Simulation summary

Compound & Symmetry & Case & Theory & Result \\
\hline
monoclinic ordered PdGe$_{0.375}$Si$_{0.625}$ & Cm, no. 8 & - & PET-OMat-S (machine-learned potential) & lowest optical phonon at the zone centre (negative if imaginary) 68.47 cm⁻¹ \\
monoclinic BeSTeZn & Cm, no. 8 & ε$_{biax}$ = -1.6% in the (001) plane & r2SCAN & volume 20.4 Å³ per atom \\
Bi4O4TeSe & Cmmm & - & PBEsol & volume 19.1 Å³ per atom \\
TaSbO5 & I4mm & - & PBE & theoretical smallest direct gap 2.026 eV \\